polar orthorhombic ZrO2, titanium at the zirconium position | HSE | zero-phonon energy for hole capture at a centre of charge -1 3.66 eV | relaxation energy E_rel (hole capture, initial charge -1) 1.09 eV | average phonon energy ⟨ħω⟩ for hole trapping at a defect of charge -1 70 meV | Huang–Rhys factor (lower bound) for hole capture in the -1 charge state 15.6 | classical hole capture barrier from the configuration coordinate diagram (initial charge -1) 1.52 eV | peak photon energy emitted if hole capture by the -1 charge state is radiative 2.57 eV
hexagonal BN, interstitial fluorine | DD-RSH-CAM (remark: further charges may be stable) | zero-phonon line (ZPL) for electron capture at q = 0 5.16 eV | E_rel (e⁻ capture at q = 0) 0.95 eV | ⟨ħω⟩ (e⁻ capture, initial q = 0) 127 meV | classical activation energy for non-radiative electron capture by a centre of charge 0 4.64 eV | vertical emission energy for radiative electron capture by the 0 state 4.21 eV | emission FWHM at room temperature for electron capture in charge state 0 0.83 eV
wurtzite AlN, interstitial cobalt | DD-RSH-CAM (remark: further charges may be stable) | zero-phonon line (ZPL) for electron capture at q = +2 3.59 eV | E_rel (e⁻ capture at q = +2) 0.81 eV | ⟨ħω⟩ (e⁻ capture, initial q = +2) 90 meV | lower bound on the Huang–Rhys factor S for electron capture in charge state +2 9.0 | classical activation energy for non-radiative electron capture by a centre of charge +2 2.40 eV | vertical emission energy for radiative electron capture by the +2 state 2.78 eV
Sn2Lu2O7 in Fd-3m, aluminum at the tin position | r2SCAN with HSE06 band edges (remark: further charges may be stable) | zero-phonon line (ZPL) for electron capture at q = 0 3.46 eV | E_rel (e⁻ capture at q = 0) 1.21 eV | ⟨ħω⟩ (e⁻ capture, initial q = 0) 52 meV | lower bound on the Huang–Rhys factor S for electron capture in charge state 0 23.2 | classical activation energy for non-radiative electron capture by a centre of charge 0 1.04 eV | vertical emission energy for radiative electron capture by the 0 state 2.24 eV
monoclinic HfO2, carbon at the hafnium position | r2SCAN with HSE06 band edges | zero-phonon energy for hole capture at a centre of charge -2 4.04 eV | relaxation energy E_rel (hole capture, initial charge -2) 2.79 eV | average phonon energy ⟨ħω⟩ for hole trapping at a defect of charge -2 45 meV | Huang–Rhys factor (lower bound) for hole capture in the -2 charge state 62.2 | classical hole capture barrier from the configuration coordinate diagram (initial charge -2) 0.14 eV | peak photon energy emitted if hole capture by the -2 charge state is radiative 1.25 eV
monoclinic Sc2O3, zirconium at the scandium position, site multiplicity 4, Wyckoff letter i, coordinates 0.14, 0, 0.49 | r2SCAN with HSE06 band edges (remark: further charges may be stable) | zero-phonon energy for hole capture at a centre of charge 0 4.56 eV | relaxation energy E_rel (hole capture, initial charge 0) 0.46 eV | average phonon energy ⟨ħω⟩ for hole trapping at a defect of charge 0 72 meV | Huang–Rhys factor (lower bound) for hole capture in the 0 charge state 6.5 | classical hole capture barrier from the configuration coordinate diagram (initial charge 0) 9.05 eV | peak photon energy emitted if hole capture by the 0 charge state is radiative 4.10 eV
alpha-BeO, fluorine at the oxygen position | r2SCAN with HSE06 band edges (remark: further charges may be stable) | zero-phonon energy for hole capture at a centre of charge -1 7.56 eV | relaxation energy E_rel (hole capture, initial charge -1) 2.52 eV | average phonon energy ⟨ħω⟩ for hole trapping at a defect of charge -1 92 meV | Huang–Rhys factor (lower bound) for hole capture in the -1 charge state 27.4 | classical hole capture barrier from the configuration coordinate diagram (initial charge -1) 2.52 eV | peak photon energy emitted if hole capture by the -1 charge state is radiative 5.04 eV
Hf3Ba2O8 in C2/m, barium on the hafnium site, 4h site at (0, 0.26, 0.5) | r2SCAN with HSE06 band edges | zero-phonon line (ZPL) for electron capture at q = -1 3.98 eV | E_rel (e⁻ capture at q = -1) 1.33 eV | ⟨ħω⟩ (e⁻ capture, initial q = -1) 48 meV | lower bound on the Huang–Rhys factor S for electron capture in charge state -1 27.9 | classical activation energy for non-radiative electron capture by a centre of charge -1 1.33 eV | vertical emission energy for radiative electron capture by the -1 state 2.66 eV
orthorhombic YF3 in Pnma, Mg on Y's site | HSE (remark: further charges may be stable) | zero-phonon line (ZPL) for electron capture at q = 0 8.76 eV | E_rel (e⁻ capture at q = 0) 2.98 eV | ⟨ħω⟩ (e⁻ capture, initial q = 0) 59 meV | lower bound on the Huang–Rhys factor S for electron capture in charge state 0 50.3 | classical activation energy for non-radiative electron capture by a centre of charge 0 2.81 eV | vertical emission energy for radiative electron capture by the 0 state 5.78 eV
Dy2O3 in Ia-3, interstitial iron | DD-RSH-CAM | zero-phonon line (ZPL) for electron capture at q = +3 3.97 eV | E_rel (e⁻ capture at q = +3) 1.42 eV | ⟨ħω⟩ (e⁻ capture, initial q = +3) 59 meV | lower bound on the Huang–Rhys factor S for electron capture in charge state +3 24.0 | classical activation energy for non-radiative electron capture by a centre of charge +3 1.14 eV | vertical emission energy for radiative electron capture by the +3 state 2.54 eV
Mg3V2O8 in R-3m, Mg vacancy | r2SCAN with HSE06 band edges (remark: further charges may be stable) | zero-phonon line (ZPL) for electron capture at q = -1 3.61 eV | E_rel (e⁻ capture at q = -1) 0.80 eV | ⟨ħω⟩ (e⁻ capture, initial q = -1) 76 meV | lower bound on the Huang–Rhys factor S for electron capture in charge state -1 10.5 | classical activation energy for non-radiative electron capture by a centre of charge -1 2.46 eV | vertical emission energy for radiative electron capture by the -1 state 2.81 eV
monoclinic wolframite NbScO4, scandium vacancy | r2SCAN with HSE06 band edges (remark: further charges may be stable) | zero-phonon line (ZPL) for electron capture at q = +1 3.38 eV | E_rel (e⁻ capture at q = +1) 2.79 eV